With r2SCAN+rVV10//rev-vdW-DF2, we obtain for the reaction Al(N(CH3)2)2(Cp)* → Al(N(CH3)2)2* + (Cp)* on Al-terminated D023-ZrAl3(110) (remark: this method puts whole depositions too far uphill) an energy change of the surface reaction, each species adsorbed on its own of -0.16 eV. Calculations on the ligand transfer F* + AlCl(CH3)2 → CH3* + AlFCl(CH3), which hands CH3 to a top Zr atom (originally bonded to 6 F; already with 1 CH3 in place of as many F) on ZrF₄(100) in the β phase (1.54 nm² cell) with RPBE//r2SCAN+rVV10 (remark: not checked against measurements; the product has a lower form) yield an energy of the separated products relative to the separated reactants of 1.15 eV and a desorption energy of the volatile product of 0.13 eV. With r2SCAN with HSE06 band edges, we obtain for the Ti(Zn) defect in cubic Zn₇MgSe₈ [F4̄3m] (an ordered alloy, on the 4b site with 4 Se neighbours at a mean 2.47 Å) (remark: a further charge may be stable; this method missed its lab check) a q_max (stable charge states) of 2 e and a lowest charge state that is stable of 0.00 e. Calculations on a hydroxyl's O at interstitial H (charge +1) in amorphous InGaZnO4 of low density (4.75 g/cm³) with DFT-r2SCAN (remark: such values missed their lab check; a learned potential made the glass; some sites aren't minima in HSE06; some sites include a lasting rearrangement of the glass) yield a mean magnitude of the nuclear quadrupole coupling constant C_Q of ¹⁷O over the 4 sites bonded to 1 In, 1 Ga and 1 Zn of 5.81 MHz. With DD-r2SCAN, we obtain for Ca(Hf)–Ta(Hf) in monoclinic hafnium oxide (in its lowest form at each charge) (remark: the supercell may bias an open shell's anisotropy; not checked against measurements) a strain derivative of the defect formation energy, dE_f/dε, for biaxial tension in the (001) plane, q = -2, EF at the VBM of -177 meV/% and a first derivative of the defect formation energy with respect to tensile strain, [100] uniaxial stress, q = -2, Fermi level pinned at the top of the valence band of -134 meV/%. With RPBE//r2SCAN+rVV10, we obtain for the reaction O-Y(C5H5)2* + H2O → O-Y(C5H5)(OH)* + CpH (co-reactant's ligand exchange; following O-H* + YCp3 → O-Y(C5H5)2* + CpH; the grafted Y is bonded to one O and one OH of the surface) on α-cristobalite SiO₂(101) surface with 4.9 single silanol groups/nm² (1.63 nm² cell) (remark: not checked against measurements; includes a rearrangement of the surface) a ΔE_ads of the pre-reaction complex (negative when bound) of -0.75 eV. Calculations on an O atom (bonded to 2 Si at 1.62 to 1.68 Å with an angle of 132°; 3.5 Å from the defect's centre; 0.8 Å into the amorphous SiO2 from the Si/SiO2 interface at the channel's upper face) at a Si dangling bond (backed by three Si) (charge -1; 0.2 Å into the Si from the Si/SiO2 interface at the channel's upper face) in a stack of Al2O3/SiO2 on Si(001) with r2SCAN ΔSCF on HSE06 geometries (remark: atoms' shifts narrowly missed their lab check; one small model of the interface) yield a defect-induced shift in the O 1s binding energy of the same atom of -0.58 eV. Calculations on an O atom (bonded to 4 In at 2.10 to 2.26 Å) in glassy In₂O₃ (defect-free, quenched sample 5) with LAK on r2SCAN geometries (remark: such values missed their lab check; a learned potential made the glass) yield a ¹⁷O quadrupolar coupling constant C_Q of -1.13 MHz. With CCSD(T)//ωB97X-D3(BJ), we obtain for the gas-phase dissociative electron attachment e⁻ + ScCl2(NHtBu) → ScCl2 + NHtBu⁻ (remark: not checked against measurements) a minimum energy thermochemically required for the reaction at 0 K of 3.80 eV. Calculations on an O atom (bonded to 3 Ga; 3.09 Å from the defect) at interstitial H (charge +1; as a hydroxyl; nearest metals Ga at 2.3 Å, Ga at 2.5 Å, Ga at 2.6 Å, In at 2.8 Å and In at 2.9 Å) in amorphous ternary oxide containing indium and gallium in a mole ratio of 1 to 2 with DFT-r2SCAN (remark: not checked against measurements; a learned potential made the glass; without the cell's charged background, about 0.2 eV higher per unit of positive charge; with the core hole its sign may differ) yield an initial-state O 1s core-level shift (CLS) from the mean O binding energy in the defect-free film of 0.19 eV and an O 1s binding energy shift without final-state effects, relative to the same atom in the absence of the defect of 0.15 eV. With optB88-vdW//rev-vdW-DF2, we obtain for the reaction Ir(EtCp)(chd)* → Ir(cyclo[CH2CHCHCHCHCH])(EtCp)* + H* on Ir(111) precovered with 3.7 NH per nm² (1.61 nm² cell, chd: 1,3-cyclohexadiene) (remark: the same calculation in rev-vdW-DF2 missed its lab check on clean surfaces' barriers; the layer has a lower arrangement that the search missed; the search may have missed a lower arrangement of the layer; it binds differently on the clean surface) a transition-state destabilization relative to the clean surface, both energies referenced to the gas (positive = less stable) of 0.77 eV. Calculations on a NH-decorated O vacancy near the interface of monoclinic HfO₂(001) on an amorphous SiO₂ layer (0.2 Å into the monoclinic HfO2 from interface 1) with HISS (remark: one site in one model; not checked against measurements) yield a binding energy (positive if bound) relative to a free NH radical, charge +1 before and after of 4.87 eV, a binding energy (positive if bound) relative to a free NH radical, charge 0 before and after of 6.81 eV and a binding energy (positive if bound) relative to a free NH radical (Fermi level at the CBM of monoclinic HfO2) of 6.09 eV. Calculations on one fluorine atom introduced into the amorphous Ir₄₅Ta₅₅ structure (in one cell, at the most stable site, with nearby atoms Ta 2.13, Ta 2.22, Ta 2.22 Å away) with DFT-r2SCAN (remark: a most stable site has a host atom moved to another place, and a lower one may have been missed; a learned potential made the glass) yield a vibration frequency of the softest of the three fluorine modes in a static host of 211 cm^-1, a ν2 of F (fixed host, ν1 ≤ ν2 ≤ ν3) of 312 cm^-1 and an ω_max of the three F vibrational modes in the frozen-host approximation of 377 cm^-1. Calculations on Vac(Ga)–Hᵢ in zinc-blende gallium phosphide (charge -2, atom: P with 1 H at 1.42 Å and 3 Ga at 2.36 Å, 1.4 Å from the defect) with r2SCAN ΔSCF (remark: such values missed their lab check, which had only other elements; one k-point can split like atoms by about 0.3 eV) yield a P 2p core-electron binding energy shift (ΔCEBE) relative to the pristine lattice of -0.14 eV, a P 2p BE shift due to initial-state effects, relative to the perfect lattice of -0.35 eV and a final-state term of the P 2p CLS (referenced to the defect-free bulk) of 0.21 eV. With r2SCAN+rVV10, we obtain for Hf₀.₅Zr₀.₅O₂ (Pca2₁) doped with Sn at 6.25% of the cation sublattice (clamped to the polar phase's (111) plane at -2% biaxial strain, in its own lowest orientation, one quasi-random Hf15Zr15Sn2O64 cell) a mean atomic charge of Sn from Bader analysis of 2.62 e, a mean atomic charge of Hf from Bader analysis of 2.73 e, a mean atomic charge of Zr from Bader analysis of 2.69 e and a mean atomic charge of O from Bader analysis of -1.35 e. With rev-vdW-DF2, we obtain for Cl adsorbed on the Al/Ni-terminated (110) surface of NiAl with 12.8 preadsorbed H atoms per nm² (0.94 nm² cell) a shortest interfacial Cl–Al bond, adsorbate Cl to surface Al of 2.38 Å. With DFT (LDA), we obtain for perovskite SrZrO₃ with 1 substitutional Sc_Zr and 1 interstitial H in 8 formula units (lowest arrangement found, stress-free, space group P1, pseudocubic axes a ≤ b ≤ c, single domain at 0 K and fixed strain) (remark: not checked against measurements; the cell is polar, so this may be a frozen ferroelectric's response) an εr along c between E = −1 and +1 MV/cm of 34.1, a polarization change ΔP from 0 to 1 MV/cm along the stiffer of the ±c directions of 2.92 μC/cm², a dielectric energy density at 1 MV/cm along the stiffer of the ±c directions of 1.46 J/cm³, a change in c-axis polarization on applying 1 MV/cm along c with the softer polarity of 2.93 μC/cm² and an energy storage density at 1 MV/cm in the softer direction along the c axis of 1.48 J/cm³. With DD-PBE0 on HSE06 geometries, we obtain for Si(Al)–Zn(Al) in α-alumina [R3̄c] (charge -1, spin 1/2, about C1 symmetry, nucleus: O with 1 Si at 1.74 Å and 3 Al at 1.89 to 2.08 Å, 1.74 Å from the atom with the most spin) (remark: this charge is never the stable one) an isotropic hyperfine parameter a for ¹⁷O of -104 MHz, an anisotropic part b of the ¹⁷O hyperfine interaction (A∥ = a_iso + 2b) of -8.13 MHz and a net spin within the atom's Voronoi cell of 0.054 electrons. With RPBE, we obtain for Be at the Σ5 (310)[001] symmetric tilt grain boundary in fcc Cu (one solute atom per 0.81 nm²) (remark: only its sign in r2SCAN was checked against measurements) a Rice-Wang strengthening energy per solute atom (positive = strengthening, negative = embrittling), solute left at its as-cleaved site of 0.63 eV. Calculations on germanium-doped AlP (F-43m) with a dopant concentration of 3.8×10²⁰ atoms/cm³ (1.56% of the aluminum replaced) (periodic array of neutral dopants, at the undoped r2SCAN lattice, site symmetry -43m) with DFT-r2SCAN (remark: not checked against measurements) yield a ⟨dNN⟩ around Ge of 2.388 Å, a displacement of the Ge atom from its ideal lattice site of 0.00 Å and an average first-shell distance around the replaced atom in the undoped lattice of 2.372 Å. With r2SCAN on HSE06 geometries, we obtain for Tc on Si's site in beta-Si3N4 [P63/m] (charge 0, spin 1/2, about Cs symmetry, nucleus: Si with 4 N at 1.71 to 1.75 Å, 3.27 Å from the atom with the most spin, mean of 2 alike) (remark: the isotropic part lacks core polarization) a Fermi-contact hyperfine coupling a for silicon-29 of -25.8 MHz and an anisotropic ²⁹Si hyperfine constant b (A∥ = a + 2b) of -1.77 MHz. With r2SCAN on HSE06 geometries, we obtain for Ge(Al)–Zn(Al) in wurtzite aluminum nitride [P6₃mc] (charge -1, spin 1/2, about C1 symmetry, nucleus: Al with 4 N at 1.84 to 1.90 Å, 3.21 Å from the atom with the most spin) (remark: this charge is never the stable one) a ²⁷Al quadrupolar coupling constant of -4.24 MHz and a net spin within the atom's Voronoi cell of 0.015 electrons. With r2SCAN+rVV10, we obtain for ZrO₂:Er (Pca2₁, 6.25% cation-site substitution, 1.56% of O sites vacant for charge balance) ((111) film at 0% biaxial strain, one quasi-random Zr30Er2O63 cell, lowest unconstrained path found for polarization reversal in 32 formula units) (remark: not checked against measurements) a ΔEsw (switching barrier) of 28.3 meV per formula unit. Calculations on [As(H₃SiO₄)₂(OH)] in aqueous solution (trigonal pyramidal, singlet, ligand bound by 2 O, protonated at O ×6; ligand, in any protonation state: silicate) with ωB97M-V/SMD//B3LYP-D4 with 12 explicit outer waters yield a sum of IAO charges on the outer-shell water molecules of 0.27 e.